First-principles data

| formula | space group | functional | result |
|---|---|---|---|
| Al7Cu2Y2Ce | R-3m | r2SCAN meta-GGA | distance between the nearest copper and aluminum atoms 2.54 Å; shortest Al–Al bond length 2.71 Å; distance between the nearest cerium and copper atoms 3.18 Å; distance between the nearest yttrium and aluminum atoms 3.19 Å |
| Al6AgPd5 | P2/m | r2SCAN meta-GGA | lightness (L*) 66; a* (CIELAB colour) 42; CIELAB b* -5; metric chroma C*ab 43 |
| SnZnCu2TeSe3 | Cm | HSE06+SOC | average electron effective mass 0.11 mₑ |
| Ag2MgSnTe4 | I-4 | r2SCAN+rVV10 | average electron effective mass 0.16 mₑ |
| TaThN3 | Pm-3m | HSE06 hybrid DFT | calculated minimum vertical gap between the valence and conduction bands 0.90 eV; calculated energy gap including spin-orbit interaction 0.60 eV; calculated smallest direct gap including spin–orbit coupling (SOC) 0.60 eV |
| Al5InSrBa4 | P-6m2 | r2SCAN meta-GGA | bulk modulus B 29 GPa |
| Au5Ba6 | Immm | r2SCAN meta-GGA | total DOS at the Fermi energy calculated with SOC 0.88 per eV per atom |
| C2H8NO3P | P212121 | HSE06 hybrid DFT | calculated energy band gap 7.50 eV |
| MnWNb14 | P4/mmm | r2SCAN meta-GGA | distance between the nearest niobium and tungsten atoms 2.81 Å; shortest Nb–Nb bond length 2.82 Å; distance between the nearest niobium and manganese atoms 2.86 Å |
| Ti2NiS4 | Cm | HSE06 hybrid DFT | calculated minimum vertical gap between the valence and conduction bands 0.35 eV; calculated energy gap including spin-orbit interaction 0.25 eV; calculated smallest direct gap including spin–orbit coupling (SOC) 0.35 eV |
| Pd2Ni6Fe | C2/m | r2SCAN meta-GGA | D(EF) 0.77 per eV per atom |
| CePN3 | Cmcm | r2SCAN meta-GGA | mh* along c 0.91 mₑ; hole effective mass along the b axis 2.1 mₑ; mh* along a 7.6 mₑ |
| ZrBi2F11 | Ibam | r2SCAN meta-GGA | interband part of Im ε(ω) at a photon energy of 0.5 eV 1.5; interband part of Im ε(ω) at a photon energy of 0.75 eV 3.1; interband part of Im ε(ω) at a photon energy of 1 eV 4.7; interband part of Im ε(ω) at a photon energy of 1.25 eV 2.0; interband part of Im ε(ω) at a photon energy of 1.5 eV 0.43; interband part of Im ε(ω) at a photon energy of 2 eV 0.65 |
| Ga2RhNi5 | Pbam | r2SCAN meta-GGA | 3d-projected local density of states at the Fermi level per eV per nickel atom 0.58; 4d-projected local density of states at the Fermi level per eV per rhodium atom 0.66; 4s-projected local density of states at the Fermi level per eV per gallium atom 0.14; 4p-projected local density of states at the Fermi level per eV per gallium atom 0.13 |
| ordered Mg0.4Cd0.2Zn0.4Te | I-4m2 | r2SCAN+rVV10 shifted to the HSE06 gap | RI at 589 nm (polarization ⊥ c) 2.77; nc(589 nm) 2.75 |
| iron dibromide | C2/m | r2SCAN+U+rVV10 shifted to the HSE06 gap | energy at which direct absorption first reaches 1 per micrometre 3.31 eV; calculated optical absorption onset relative to Eg 0.15 eV; energy at which direct absorption first reaches 10 per micrometre 4.32 eV; direct absorption coefficient at 589 nm 0.00 per μm; ideal solar cell efficiency for a 0.5 μm thick absorber with direct absorption only 1.9 % |